| compound | space group | theory | remark | result |
|---|---|---|---|---|
| Ag1 Cr1 F2 Te1 | P4/mmm, #123 | r²SCAN | - | nearest neighbours (Cr–F) 1.96 Å; nearest neighbours (Ag–Te) 2.78 Å |
| FeNiPd6 | P4/mmm | r²SCAN | - | net magnetic moment 0.8 μB per atom |
| Na2SnGeO4 | Pmn21 | r²SCAN | - | volume 15 Å³ per atom |
| Ag6 Al2 Mg1 | C2/c, #15 | r²SCAN | - | mean Bader charge (Mg) 1.57 e; mean Bader charge (Ag) -0.64 e; mean Bader charge (Al) 1.13 e |
| Gd1 Te6 Tl9 | I4/m, #87 | r2SCAN+rVV10 | - | bulk modulus 30 GPa |
| Al2 Mg1 Sc3 | P4/mmm, #123 | r²SCAN | - | unscreened plasma energy of free electrons 3.12 eV; least unscreened plasma energy over polarisations 2.84 eV; lowest plasmon 13.67 eV; plasmonic quality −ε1/ε2 at 633 nm 0.14; sunlight absorbed by an opaque piece 42 %; daylight through a 10 nm film 20 % |
| Ag1 Mg1 P1 | P6₃/mmc, #194 | r²SCAN | - | mean Bader basin volume (Mg) 6.5 Å³; mean Bader basin volume (Ag) 21.4 Å³; mean Bader basin volume (P) 26.3 Å³ |
| K3 Mn1 O9 Re2 | P3̄m1, #164 | r2SCAN+U | - | nearest neighbours (Re–O) 1.82 Å; nearest neighbours (Mn–O) 2.14 Å; nearest neighbours (K–O) 2.76 Å |
| Ge1 Ru4 Zn2 Zr1 | P4/mmm, #123 | r²SCAN | - | interband ε2 (0.5 eV) 95; interband ε2 (0.75 eV) 44; interband ε2 (1 eV) 31; interband ε2 (1.25 eV) 22; interband ε2 (1.5 eV) 16; interband ε2 (2 eV) 12 |
| Ba1 Ir1 Sr4 | C2/m, #12 | r²SCAN | - | states at Fermi level with spin-orbit coupling 0.64 per eV per atom |
| Ag5 Zn1 | R32, #155 | r²SCAN | - | unscreened plasma energy of free electrons 8.08 eV; least unscreened plasma energy over polarisations 8.02 eV; plasmonic quality −ε1/ε2 at 633 nm 4.2; sunlight absorbed by an opaque piece 12 %; daylight through a 10 nm film 42 %; width of hyperbolic range 0.00 eV |
| Cl1 O1 Tm1 | R3̄m, #166 | r2SCAN+rVV10 | - | electron density of states mass 4.0 m_e; effective density of conduction states at 300 K 2e+20 per cm³; distance to the next conduction band 1.64 eV; hole mass 2.5 m_e; hole density of states mass 4.7 m_e; effective density of valence states at 300 K 2.5e+20 per cm³ |
| KNaCdO2 | C2/c | r²SCAN | - | distance to the next valence band 0.13 eV |
| Ba3 Pt2 Sn4 | C2/m, #12 | r²SCAN | metallic, and in good metals electrons carry most of the heat | bulk over shear modulus 2.90; longitudinal sound speed 3.05 km/s; transverse sound speed 1.48 km/s; mean sound speed 1.67 km/s; Debye temperature 158 K; minimum lattice thermal conductivity 0.34 W/(m K) |
| Cl9 Na1 Rb3 Ti2 | Cm, #8 | r2SCAN+U+rVV10 | - | nearest neighbours (Ti–Cl) 2.39 Å; nearest neighbours (Na–Cl) 2.63 Å; nearest neighbours (Rb–Cl) 3.42 Å |
| In1 La3 Mg2 Pt3 | Amm2, #38 | r²SCAN | - | states at the Fermi level 0.67 per eV per atom |
| Ni7Si8 | P2/m | r²SCAN | - | volume 12 Å³ per atom |
| PuAmO3 | Pnma | r²SCAN | - | electron density of states mass 6.7 m_e; effective density of conduction states at 300 K 4.3e+20 per cm³; distance to the next conduction band of its spin 0.00 eV; distance to the conduction bottom of the other spin 1.61 eV; hole mass 15 m_e; hole density of states mass 11 m_e |
| Ag1 Ga1 Sc1 | P6₃/mmc, #194 | r²SCAN | - | mean Bader basin volume (Sc) 11.9 Å³; mean Bader basin volume (Ag) 23.1 Å³; mean Bader basin volume (Ga) 20.1 Å³ |
| Ba1 P1 Pt1 | P2₁3, #198 | r²SCAN | - | bulk modulus 88 GPa |
| Ni1 Ru3 Sc4 | P4/mmm, #123 | r²SCAN | - | mean Bader basin volume (Sc) 10.2 Å³; mean Bader basin volume (Ni) 18.9 Å³; mean Bader basin volume (Ru) 23.1 Å³ |
| hexagonal Nb₅Ge₃ | - | r²SCAN | - | interband ε2 (0.5 eV) 78; interband ε2 (0.75 eV) 60; interband ε2 (1 eV) 40; interband ε2 (1.25 eV) 32; interband ε2 (1.5 eV) 30; interband ε2 (2 eV) 26 |
| Ba2 Co1 Ga6 Ir1 | R3̄m, #166 | r²SCAN | - | quadrupole coupling size (Co) 8.91 MHz; highest NQR line (Co) 1.91 MHz; field gradient Vzz (Ga) -15.8 ×10²¹ V/m²; field gradient's asymmetry (Ga) 0.02; quadrupole coupling size (Ga) 65.5 MHz; highest NQR line (Ga) 32.7 MHz |
| Fe1 Ge1 Si30 | P1, #1 | r²SCAN | - | electron mass (at 2° from [011]) 0.62 m_e; electron mass (at 22° from [1−10]) 1.3 m_e; electron mass (at 15° from [11−1]) 2.6 m_e |